Task: estimate the r2SCAN result for Se incorporated on the O sublattice in monoclinic hafnium(IV) oxide (O site, CN = 4 (Hf), d_avg = 2.20 Å, M = 0 μB (q = +4), 1 μB (q = +3), metastable at q = +3) (remark: it has rearranged away from the named sites; one charge is never the lowest (negative U); such energies were too low in their lab check).
Answer: classical (Franck-Condon) emission energy for radiative electron capture at charge +4 0.94 eV

Task: estimate the DD-r2SCAN result for the C–vacancy pair in diamond cubic elemental silicon in Fd-3m, no. 227 (net magnetization 0 μB (q = 0), 1 μB (q = -1)) (remark: the spin is unsure; may be a broken-symmetry spin state; such values missed their lab check).
Answer: classical (Franck-Condon) emission energy for radiative electron capture at charge 0 0.42 eV, optical ionization energy (vertical) for electron detrapping from charge -1 0.64 eV, classical (Franck-Condon) emission energy for radiative hole capture at charge -1 0.51 eV and E_opt (vertical), hole photoionization to the valence band from charge 0 0.73 eV